Computed values

When HfZnPN [R-3m] is calculated with DFT-r2SCAN, the energy spacing of the two uppermost valence bands is 0.00 eV.
We ran r2SCAN+rVV10 on C10H16Cl2N4O3 [P-1] and found that its energy spacing of the two uppermost valence bands is 0.14 eV.
When RbNa3Pa4S12 [Im-3] is calculated with r2SCAN+rVV10, the energy spacing of the two uppermost valence bands is 0.00 eV.
When Rb2MgSe2 [Ibam] is calculated with r2SCAN+rVV10, the energy spacing of the two uppermost valence bands is 0.22 eV.
We ran DFT-r2SCAN on Ag3SnF7 [Cm] and found that its energy spacing of the two uppermost valence bands is 0.00 eV.
When Rb2NaAl6F21 [C2] is calculated with DFT-r2SCAN, the energy spacing of the two uppermost valence bands is 0.01 eV.
When RbAuPSeS2 [C2/m] is calculated with r2SCAN+rVV10, the energy spacing of the two uppermost valence bands is 0.12 eV.
When WO2(SeO3) [Cc] is calculated with DFT-r2SCAN, the energy spacing of the two uppermost valence bands is 0.16 eV.
When alpha-germanium nitride is calculated with DFT-r2SCAN, the energy spacing of the two uppermost valence bands is 0.36 eV.
We ran DFT-r2SCAN on In3TaO7 [P-1] and found that its energy spacing of the two uppermost valence bands is 0.03 eV.
We ran DFT-r2SCAN on Sr2BiAlO6 [I4/m] and found that its energy spacing of the two uppermost valence bands is 0.00 eV.
We ran DFT-r2SCAN on double perovskite LiBa2ReO6 [Fm-3m] and found that its energy spacing of the two uppermost valence bands is 0.00 eV.
When Cs3K3CdCl8 [R-3m] is calculated with r2SCAN+rVV10, the energy spacing of the two uppermost valence bands is 0.00 eV.
When Rb2Tl2PbCl6 [C2/m] is calculated with r2SCAN+rVV10, the energy spacing of the two uppermost valence bands is 0.39 eV.
We ran r2SCAN+rVV10 on RbPbPS4 [Pnma] and found that its energy spacing of the two uppermost valence bands is 0.00 eV.
When Bi2MgS4 [Fd-3m] is calculated with r2SCAN+rVV10, the energy spacing of the two uppermost valence bands is 0.00 eV.
When AgCuInGaTe4 [I-4] is calculated with r2SCAN+rVV10, the energy spacing of the two uppermost valence bands is 0.00 eV.
We ran DFT-r2SCAN on magnesium scandium selenide spinel and found that its energy spacing of the two uppermost valence bands is 0.00 eV.
When C11H17NO [C2] is calculated with r2SCAN+rVV10, the energy spacing of the two uppermost valence bands is 0.08 eV.
When Sr2Cu2HfS5 [C2/m] is calculated with DFT-r2SCAN, the energy spacing of the two uppermost valence bands is 0.09 eV.
We ran DFT-r2SCAN on Ca4Al6PoO12 [I-43m] and found that its energy spacing of the two uppermost valence bands is 0.00 eV.
When FrRbI2 [R-3m] is calculated with r2SCAN+rVV10, the energy spacing of the two uppermost valence bands is 0.00 eV.
We ran r2SCAN+rVV10 on LiPbSeI [R3m] and found that its energy spacing of the two uppermost valence bands is 0.99 eV.
We ran DFT-r2SCAN on BaLa2O4 [C2/c] and found that its energy spacing of the two uppermost valence bands is 0.00 eV.